Within r2SCAN+rVV10, polar orthorhombic (Pca21) ZrO2 with Al on 12.5% of the cation sites and F on 6.25% of the anion sites (stress-free, one quasi-random Zr28Al4O60F4 cell, single domain, axis 1 the long one and 3 along the polarization as counted from fluorite) (remark: not checked against measurements; the polar phase is strongly distorted; a more distorted form of the stress-free polar phase is lower; uncertain, as one strain is very soft) is found to have a piezoelectric coefficient d33 of -5.3 pm/V, a piezoelectric coefficient d31 of -5.7 pm/V, a piezoelectric coefficient d32 of -1.0 pm/V, a piezoelectric coefficient d15 of -12.7 pm/V and a piezoelectric coefficient d24 of 11.5 pm/V.